{"compound": "subsurface F migration toward the (110) surface of Mo", "system": "the most weakly bound atom of an adsorbed layer of 5.3 F atoms/nm² (3 per cell), with the others left on the surface, from its most stable site 2.15 to 4.3 Å deep to that on the surface", "method": "RPBE on rescaled rev-vdW-DF2 geometries", "remark": "not checked against measurements; the saddle leads to a state with another adatom moved", "overall energy barrier without zero-point correction [eV]": 0.67}
{"compound": "SiO2(101) surface (α-cristobalite) bearing 4.9 OH/nm² as single silanols", "system": "reaction O-SiMe2(NMe2)* + OH → O-SiMe(NMe2)(CH2)* + H2O (hydrogen abstraction by a radical; following O-H* + SiMe2(NMe2)2 → O-SiMe2(NMe2)* + HNMe2; the grafted Si is bonded to one O of the surface), surface supercell of 1.63 nm²", "method": "ωB97M-V//r2SCAN+rVV10", "remark": "not checked against measurements; no saddle was found", "overall reaction barrier, maximum energy rise from any state to a subsequent state, including product desorption [eV]": 0.14}
{"compound": "Si(100)-(2×1) passivated with one F per dimer atom (two per dimer)", "system": "etch step (*Ge)SiF3 + F(g) → *Ge• + SiF4(g) (F• breaking the last Si-Ge back bond, from the Si side; once the site has reacted with 2 F2; Ge in place of three of the site's Si neighbours), cell area 1.18 nm²", "method": "HSE06-D3(BJ)//r2SCAN+rVV10", "remark": "this method missed its lab check on barriers; no saddle was found; semilocal DFT tends to lower or remove radicals' barriers", "overall activation energy with desorption included, taken as the largest climb from any state to a later one [eV]": 0.44}
{"compound": "amorphous HfO2 with 6.7 OH per nm²", "system": "etch step *Hf + *OH + HBr(g) → *Hf-Br + H2O(g) (HBr turning OH into H2O), 1.19 nm² cell", "method": "HSE06-D3(BJ)//r2SCAN+rVV10", "remark": "not checked against measurements; no saddle was found; one patch of a glass that a learned potential made; the barrier from the intact adsorbed state is unknown", "overall activation energy with desorption included, taken as the largest climb from any state to a later one [eV]": 0.55}
{"compound": "outward diffusion of N at the Al-terminated RuAl(100) surface", "system": "1.4 N atoms/nm², from its most stable site 2.15 to 4.3 Å deep to that up to 2.15 Å deep", "method": "BEEF-vdW on rescaled rev-vdW-DF2 geometries", "remark": "not checked against measurements", "overall energy barrier without zero-point correction [eV]": 2.44}
{"compound": "N migration at Ru(10-10) (toward the bulk)", "system": "1.4 × 10¹⁴ N atoms/cm², migration from the most favorable site no deeper than 2.15 Å to the most favorable one 2.15–4.3 Å deep", "method": "rev-vdW-DF2", "overall energy barrier without zero-point correction [eV]": 2.22, "zero-point vibrational energy (ZPVE) correction to the barrier height [eV]": 0.01, "frequency prefactor evaluated at 300 °C [s⁻¹]": 4.5e+12}
{"compound": "H migration at Ir(111) (toward the bulk)", "system": "adsorbed hydrogen at 15.5 atoms per nm² (9 per cell), only the most loosely bound atom leaving the adlayer, from its most favorable surface site to its most favorable site at most 2.15 Å below the surface", "method": "r2SCAN+rVV10 on rescaled rev-vdW-DF2 geometries", "remark": "not checked against measurements; a lower route may have been missed", "overall energy barrier without zero-point correction [eV]": 1.11}
{"compound": "N migration at Rh(111) (toward the bulk)", "system": "initial state: most stable subsurface site down to 2.15 Å, final state: most stable site 2.15–4.3 Å deep, moving atom: the most weakly adsorbed of 6 N per cell (10.6 nm⁻²), others remain adsorbed", "method": "r2SCAN+rVV10 on rescaled rev-vdW-DF2 geometries", "remark": "not checked against measurements; the slab may have a lower magnetic state", "overall energy barrier without zero-point correction [eV]": 1.57}